{"compound": "triclinic TlInP2S6", "space_group": "#2", "method": "r2SCAN+rVV10", "energy above the convex hull [meV atom⁻¹]": 0.0, "energy of cohesion [eV/atom]": 3.56, "mass density [g/cm^3]": 4.03, "ΔE_f with SOC [eV/atom]": -0.490}
{"compound": "hcp Re", "space_group": "P63/mmc", "system": "(10-11) surface, ending in Re over Re", "method": "DFT-r2SCAN", "E_surf [J/m²]": 3.6}
{"compound": "monoclinic gallium oxide", "system": "Al_Ga-Fe_Ga pair", "method": "PBE0", "pairing energy (Al_Ga^0 + Fe_Ga^+1 -> (Al_Ga-Fe_Ga)^+1, energy released on pairing) [eV]": 0.01, "pairing energy (Al_Ga^0 + Fe_Ga^0 -> (Al_Ga-Fe_Ga)^0, energy released on pairing) [eV]": 0.02, "pairing energy (Al_Ga^0 + Fe_Ga^-1 -> (Al_Ga-Fe_Ga)^-1, energy released on pairing) [eV]": 0.04}
{"compound": "tetragonal hafnium silicate", "space_group": "#141", "system": "B_Si-V_O pair", "method": "DFT-HSE06", "remark": "B_Si–v_O(-4) has rearranged away from the named sites; some electrons of B_Si–v_O(-4) may be the host's own; B_Si–v_O(-4) may not be converged", "ε(−1/−4) − E_v [eV]": 6.70, "E_c − ε(−1/−4) [eV]": 0.54}
{"compound": "Ca2CuZn2P3", "space_group": "P63/mmc", "system": "interstitial H, in the growth that favours it most", "method": "r2SCAN with HSE06 band edges", "formation energy at the VBM for charge state +1 [eV]": 1.68, "formation energy at the VBM for charge state 0 [eV]": 1.52, "formation energy at the VBM for charge state -1 [eV]": 1.53}
{"compound": "monoclinic La2AgP2O", "space_group": "#12", "system": "(2 0 -1) facet, La termination above P, from the bulk band edges", "method": "DFT-r2SCAN", "ionization energy [eV]": 4.0}
{"compound": "4H-silicon carbide", "system": "C_Si-N_i pair", "method": "DFT-HSE06", "remark": "the host may rearrange around C_Si–N_i(+3); C_Si–N_i can rearrange into a lower defect; N_i can rearrange into a lower defect", "pairing energy (E_F at the VBM, energy released on pairing) [eV]": 3.60}
{"compound": "rhombohedral Sr6CaZr(BO3)6", "space_group": "#148", "system": "(10-11) facet, Sr termination above 2 O, from the bulk band edges", "method": "DFT-r2SCAN", "electron affinity (EA) [eV]": 0.0}
{"compound": "monoclinic Hg2P2Se6", "space_group": "#15", "system": "point defect I_Se, 8f (0.21, 0.11, 0.16), growth conditions giving the lowest defect formation energy", "method": "r2SCAN+rVV10 with HSE06 band edges", "remark": "further charges may be stable", "defect formation enthalpy with the Fermi energy at midgap [eV]": 1.37}
{"compound": "tetragonal K3(SeO4)F", "space_group": "#140", "system": "point defect F_O, growth conditions giving the lowest defect formation energy", "method": "r2SCAN with HSE06 band edges", "formation energy at the VBM for charge state +1 [eV]": -1.18, "formation energy at the VBM for charge state 0 [eV]": 1.44, "formation energy at the VBM for charge state -1 [eV]": 4.59}
{"compound": "tetragonal LiSi2B", "space_group": "#137", "system": "(1 0 1) facet, Li termination above 2 Si", "method": "DFT-r2SCAN", "work function [eV]": 3.9}
{"compound": "CuMgVO4", "space_group": "Cmcm", "system": "Fe on Mg's site", "method": "r2SCAN with HSE06 band edges", "luminescence band width at room temperature for capture of an electron by the defect with charge +1 [eV]": 0.39}
{"compound": "tetragonal Ba3Sn2O7 (barium tin oxide)", "space_group": "#139", "system": "point defect V_Sn", "method": "r2SCAN with HSE06 band edges", "ε(+1/0) − E_v [eV]": 1.19, "E_c − ε(+1/0) [eV]": 2.35, "ε(0/−1) − E_v [eV]": 1.53, "E_c − ε(0/−1) [eV]": 2.01, "ε(−1/−3) − E_v [eV]": 1.64, "E_c − ε(−1/−3) [eV]": 1.91}
{"compound": "Sc6Zn5Sn", "space_group": "Cmmm", "system": "(001) surface, ending in Zn2Sn over 3 Sc", "method": "DFT-r2SCAN", "work function [eV]": 4.3}
{"compound": "tetragonal Cu2MoTe4 (copper molybdenum telluride)", "space_group": "#121", "method": "r2SCAN+rVV10", "monolayer electron affinity [eV]": 4.28, "monolayer thickness between outermost atomic centers [Å]": 3.10, "monolayer strain on release from the crystal [%]": 0.3, "center-to-center distance between adjacent layers in the bulk [Å]": 5.88, "closest atomic contact between neighboring layers [Å]": 3.97}
{"compound": "LaScF6", "space_group": "Fm-3m", "system": "(100) surface, ending in F over LaScF4, from the bulk band edges", "method": "DFT-HSE06", "ionization energy [eV]": 12.2}
{"compound": "Cs2WO4", "space_group": "Pnma", "system": "(101) surface, ending in O over O", "method": "DFT-r2SCAN", "E_surf [J/m²]": 0.3}
{"compound": "hexagonal SnNbSe2 (tin niobium selenide)", "space_group": "#194", "system": "(0001) facet, Se termination above Nb and, on the other side, Sn termination above Se", "method": "DFT-r2SCAN", "mean specific surface energy [J/m²]": 0.33, "average tensile surface stress (τ_11 + τ_22)/2 [N/m]": -0.3}
{"compound": "GaAs", "system": "B migration by the vacancy mechanism, zinc-blende, on Ga's site, paired with a vacancy of Ga, charge -3", "method": "RPA+ on r2SCAN's orbitals", "remark": "this method missed its lab check", "E_m (3D) [eV]": 2.95}
{"compound": "monoclinic barium diselenite", "space_group": "#14", "system": "neutral point defect V_Ba, barium chemical potential at its upper limit", "method": "DFT-r2SCAN", "energy of formation [eV]": 11.3}
{"compound": "tetragonal YbHCl", "space_group": "#129", "system": "(0 0 1) facet, Cl termination above Yb", "method": "DFT-r2SCAN", "tensile surface stress τ averaged over in-plane directions [N/m]": 1.3}
{"compound": "half-Heusler TmNiBi", "system": "(1 1 1) facet, Bi termination above Ni, from the bulk band edges", "method": "DFT-HSE06", "remark": "4f levels left out", "ionization energy [eV]": 4.7}
{"compound": "cubic RbPaS3 (rubidium protactinium sulfide)", "space_group": "#221", "system": "point defect Pa_i", "method": "r2SCAN+rVV10 with HSE06 band edges", "remark": "further charges may be stable", "number of unpaired electrons in the +5 charge state": 0.00, "number of unpaired electrons in the +4 charge state": 1, "number of unpaired electrons in the +3 charge state": 2, "number of unpaired electrons in the 0 charge state": 3}
{"compound": "hexagonal strontium nickelate", "space_group": "#194", "system": "(11-20) facet, O termination above SrNiO", "method": "r2SCAN+U", "Δz of surface O (positive away from the slab center) [Å]": -0.12}
{"compound": "tetragonal Sr2IrIn8 intermetallic", "space_group": "#123", "system": "(1 0 0) facet, Sr2IrIn3 termination above 5 In and, on the other side, 5 In termination above Sr2IrIn3", "method": "DFT-r2SCAN", "mean specific surface energy [J/m²]": 0.72, "average tensile surface stress (τ_11 + τ_22)/2 [N/m]": 1.1}
{"compound": "rhombohedral ordered Mg0.5Cd0.5Se", "space_group": "#160", "system": "point defect Al_Mg", "method": "r2SCAN+rVV10 with HSE06 band edges", "ε(+1/0) − E_v [eV]": 2.27, "E_c − ε(+1/0) [eV]": 0.04}
{"compound": "monoclinic Cu2HfSe3 (copper hafnium selenide)", "space_group": "#12", "system": "point defect As_Se, Wyck. 4i, x/a = 0.25, y/b = 0, z/c = 0.22", "method": "r2SCAN with HSE06 band edges", "ε(0/−1) − E_v [eV]": 0.04, "E_c − ε(0/−1) [eV]": 1.23}
{"compound": "ScxDy1−xAlO3 (x = 0.5)", "space_group": "#62", "system": "statistically disordered mixed crystal", "method": "DFT-HSE06", "remark": "4f levels left out", "theoretical energy gap [eV]": 6.6}
{"compound": "triclinic Zr2ON2", "space_group": "#1", "system": "point defect N_O, 1a site at (0.29, 0.3, 0.82)", "method": "DFT-HSE06", "remark": "further charges may be stable", "ε(0/−1) − E_v [eV]": 0.08, "E_c − ε(0/−1) [eV]": 2.57}
{"compound": "orthorhombic LaNiGa2 intermetallic", "space_group": "#65", "system": "(1 3 1) facet, Ni termination above Ga", "method": "DFT-r2SCAN", "tensile surface stress τ averaged over in-plane directions [N/m]": 0.5}
{"compound": "Rb2YScTe4", "space_group": "P2/m", "system": "Y on Rb's site, site 1e at 0.5 0.5 0", "method": "r2SCAN+rVV10 with HSE06 band edges", "number of unpaired electrons in the +2 charge state": 0.00, "number of unpaired electrons in the +1 charge state": 1, "number of unpaired electrons in the 0 charge state": 2}
{"compound": "orthorhombic hafnium oxide", "space_group": "#29", "system": "Al_Hf-La_Hf pair", "method": "DFT-HSE06", "remark": "the host may rearrange around Al_Hf–La_Hf(0)", "metastable ε(0/−1) − E_v [eV]": 1.86, "metastable E_c − ε(0/−1) [eV]": 4.23}